First-principles data

| formula | symmetry | method | result |
|---|---|---|---|
| orthorhombic CaSn$_{2}$O$_{3}$ | No. 62 | r2SCAN+rVV10 | shortest Sn–O bond length 2.05 angstrom; shortest Ca–O bond length 2.31 angstrom |
| ZnAl$_{2}$O$_{4}$ spinel | No. 227 | r²SCAN | shortest Al–O bond length 1.91 angstrom; shortest Zn–O bond length 1.95 angstrom |